- trigonal LuRb$_2$S$_4$Sc in P$\bar{3}$m1: PBEsol C$_{13}$ 27.12 GPa, C$_{33}$ 96.86 GPa, C$_{44}$ 30.10 GPa, Hill-averaged Poisson ratio 0.242, polycrystalline longitudinal sound velocity 4.537 km s⁻¹, transverse acoustic velocity v$_T$ in polycrystalline form 2.647 km s⁻¹